{"formula": "Y2NiSi", "sg": "P21/m, monoclinic", "xc": "r2SCAN", "imaginary part of the dielectric constant due to interband transitions at 3 eV": 9.7, "imaginary part of the dielectric constant due to interband transitions at 5 eV": 8.1}
{"formula": "La3Pd2Zn2Si4", "sg": "Immm, orthorhombic", "xc": "r2SCAN", "imaginary part of the dielectric constant due to interband transitions at 3 eV": 14, "imaginary part of the dielectric constant due to interband transitions at 5 eV": 8.0}
{"formula": "GdNi4B", "sg": "P6/mmm, hexagonal", "xc": "r2SCAN", "imaginary part of the dielectric constant due to interband transitions at 0.5 eV": 73, "imaginary part of the dielectric constant due to interband transitions at 0.75 eV": 58, "imaginary part of the dielectric constant due to interband transitions at 1 eV": 45, "imaginary part of the dielectric constant due to interband transitions at 1.25 eV": 33, "imaginary part of the dielectric constant due to interband transitions at 1.5 eV": 30, "imaginary part of the dielectric constant due to interband transitions at 2 eV": 25}
{"formula": "La2Rh2Al", "sg": "C2/c, monoclinic", "xc": "r2SCAN", "imaginary part of the dielectric constant due to interband transitions at 3 eV": 17, "imaginary part of the dielectric constant due to interband transitions at 5 eV": 6.8}
{"formula": "Au2CuAl", "sg": "P4/mmm", "xc": "r2SCAN", "imaginary part of the dielectric constant due to interband transitions at 0.5 eV": 36, "imaginary part of the dielectric constant due to interband transitions at 0.75 eV": 18, "imaginary part of the dielectric constant due to interband transitions at 1 eV": 14, "imaginary part of the dielectric constant due to interband transitions at 1.25 eV": 12, "imaginary part of the dielectric constant due to interband transitions at 1.5 eV": 6.9, "imaginary part of the dielectric constant due to interband transitions at 2 eV": 10}
{"formula": "MgNi2Ge", "sg": "P63/mmc, hexagonal", "xc": "r2SCAN", "imaginary part of the dielectric constant due to interband transitions at 3 eV": 8.8, "imaginary part of the dielectric constant due to interband transitions at 5 eV": 5.5}
{"formula": "CaCoGe3", "sg": "I4mm, tetragonal", "xc": "r2SCAN", "imaginary part of the dielectric constant due to interband transitions at 3 eV": 13, "imaginary part of the dielectric constant due to interband transitions at 5 eV": 8.9}
{"formula": "ZrTi2Ru3", "sg": "P4/mmm", "xc": "r2SCAN", "imaginary part of the dielectric constant due to interband transitions at 0.5 eV": 23, "imaginary part of the dielectric constant due to interband transitions at 0.75 eV": 27, "imaginary part of the dielectric constant due to interband transitions at 1 eV": 22, "imaginary part of the dielectric constant due to interband transitions at 1.25 eV": 21, "imaginary part of the dielectric constant due to interband transitions at 1.5 eV": 21, "imaginary part of the dielectric constant due to interband transitions at 2 eV": 34}
{"formula": "La3B2N4", "sg": "Immm, orthorhombic", "xc": "r2SCAN", "imaginary part of the dielectric constant due to interband transitions at 3 eV": 4.0, "imaginary part of the dielectric constant due to interband transitions at 5 eV": 5.7}
{"formula": "Hf3NbRh2", "sg": "P4/mmm", "xc": "r2SCAN", "imaginary part of the dielectric constant due to interband transitions at 3 eV": 12, "imaginary part of the dielectric constant due to interband transitions at 5 eV": 13}
{"formula": "Sc3Ni4Sn4", "sg": "Immm, orthorhombic", "xc": "r2SCAN", "imaginary part of the dielectric constant due to interband transitions at 3 eV": 14, "imaginary part of the dielectric constant due to interband transitions at 5 eV": 8.6}
{"formula": "SrCa5Au6", "sg": "Cmmm, orthorhombic", "xc": "r2SCAN", "imaginary part of the dielectric constant due to interband transitions at 3 eV": 6.8, "imaginary part of the dielectric constant due to interband transitions at 5 eV": 5.6}
{"formula": "Zr4PtAl", "sg": "I422, tetragonal", "xc": "r2SCAN", "imaginary part of the dielectric constant due to interband transitions at 0.5 eV": 128, "imaginary part of the dielectric constant due to interband transitions at 0.75 eV": 85, "imaginary part of the dielectric constant due to interband transitions at 1 eV": 50, "imaginary part of the dielectric constant due to interband transitions at 1.25 eV": 40, "imaginary part of the dielectric constant due to interband transitions at 1.5 eV": 33, "imaginary part of the dielectric constant due to interband transitions at 2 eV": 16}
{"formula": "YScCS", "sg": "R3m, rhombohedral", "xc": "r2SCAN", "imaginary part of the dielectric constant due to interband transitions at 0.5 eV": 0.79, "imaginary part of the dielectric constant due to interband transitions at 0.75 eV": 5.1, "imaginary part of the dielectric constant due to interband transitions at 1 eV": 7.3, "imaginary part of the dielectric constant due to interband transitions at 1.25 eV": 7.1, "imaginary part of the dielectric constant due to interband transitions at 1.5 eV": 7.0, "imaginary part of the dielectric constant due to interband transitions at 2 eV": 8.5}
{"formula": "SrIrIn6", "sg": "Pmma, orthorhombic", "xc": "r2SCAN", "imaginary part of the dielectric constant due to interband transitions at 0.5 eV": 65, "imaginary part of the dielectric constant due to interband transitions at 0.75 eV": 57, "imaginary part of the dielectric constant due to interband transitions at 1 eV": 39, "imaginary part of the dielectric constant due to interband transitions at 1.25 eV": 34, "imaginary part of the dielectric constant due to interband transitions at 1.5 eV": 36, "imaginary part of the dielectric constant due to interband transitions at 2 eV": 25}
{"formula": "Mg2IrGa", "sg": "P63/mmc, hexagonal", "xc": "r2SCAN", "imaginary part of the dielectric constant due to interband transitions at 0.5 eV": 62, "imaginary part of the dielectric constant due to interband transitions at 0.75 eV": 25, "imaginary part of the dielectric constant due to interband transitions at 1 eV": 16, "imaginary part of the dielectric constant due to interband transitions at 1.25 eV": 17, "imaginary part of the dielectric constant due to interband transitions at 1.5 eV": 11, "imaginary part of the dielectric constant due to interband transitions at 2 eV": 14}
{"formula": "Fe8Ni", "sg": "I4/mmm", "xc": "r2SCAN", "imaginary part of the dielectric constant due to interband transitions at 3 eV": 14, "imaginary part of the dielectric constant due to interband transitions at 5 eV": 6.0}
{"formula": "SrPt6Ga12", "sg": "R-3m, rhombohedral", "xc": "r2SCAN", "imaginary part of the dielectric constant due to interband transitions at 3 eV": 17, "imaginary part of the dielectric constant due to interband transitions at 5 eV": 7.9}
{"formula": "Sc2AuSi3", "sg": "Fmmm", "xc": "r2SCAN", "imaginary part of the dielectric constant due to interband transitions at 3 eV": 15, "imaginary part of the dielectric constant due to interband transitions at 5 eV": 9.3}
{"formula": "TaNb6Mo", "sg": "Cmmm, orthorhombic", "xc": "r2SCAN", "imaginary part of the dielectric constant due to interband transitions at 3 eV": 19, "imaginary part of the dielectric constant due to interband transitions at 5 eV": 23}
{"formula": "ScPdSn2", "sg": "I4/mmm, tetragonal", "xc": "r2SCAN", "imaginary part of the dielectric constant due to interband transitions at 0.5 eV": 55, "imaginary part of the dielectric constant due to interband transitions at 0.75 eV": 57, "imaginary part of the dielectric constant due to interband transitions at 1 eV": 60, "imaginary part of the dielectric constant due to interband transitions at 1.25 eV": 41, "imaginary part of the dielectric constant due to interband transitions at 1.5 eV": 36, "imaginary part of the dielectric constant due to interband transitions at 2 eV": 23}
{"formula": "HfCd2In", "sg": "P4/mmm, tetragonal", "xc": "r2SCAN", "imaginary part of the dielectric constant due to interband transitions at 0.5 eV": 17, "imaginary part of the dielectric constant due to interband transitions at 0.75 eV": 18, "imaginary part of the dielectric constant due to interband transitions at 1 eV": 18, "imaginary part of the dielectric constant due to interband transitions at 1.25 eV": 17, "imaginary part of the dielectric constant due to interband transitions at 1.5 eV": 17, "imaginary part of the dielectric constant due to interband transitions at 2 eV": 25}
{"formula": "Mg3Ag3Ga8", "sg": "Immm", "xc": "r2SCAN", "imaginary part of the dielectric constant due to interband transitions at 3 eV": 16, "imaginary part of the dielectric constant due to interband transitions at 5 eV": 3.6}
{"formula": "Ca6AgGa", "sg": "I4/mmm", "xc": "r2SCAN", "imaginary part of the dielectric constant due to interband transitions at 3 eV": 3.5, "imaginary part of the dielectric constant due to interband transitions at 5 eV": 3.6}